{"formula": "Ge vacancy near the interface between SiO2 and relaxed Si0.25Ge0.75(001)", "case": "in the Si0.25Ge0.75, 6.1 Å away from interface 2, site bonded to 3 germanium and 1 silicon atoms", "xc": "hybrid DFT (HSE06)", "remark": "one site in one model; one charge is only metastable; not converged with the cell's size; this method missed its lab check", "vertical CTL from q = +1 to q = 0 with respect to the Si0.25Ge0.75 VBM [eV]": 0.01, "Franck-Condon shift in the final state of the +1 → 0 charge transition [eV]": 0.15, "vertical CTL from q = 0 to q = +1 with respect to the Si0.25Ge0.75 VBM [eV]": -0.41, "Franck-Condon shift in the final state of the 0 → +1 charge transition [eV]": 0.27, "mass-weighted distortion ΔQ (+1/0) [amu^½ Å]": 8.5}